Simulation summary

SrPd3CuB (P6/mmm), neutral Cu vacancy, 36-atom cell, from the pure elements; GGA-PBEsol; E_form: 0.96 eV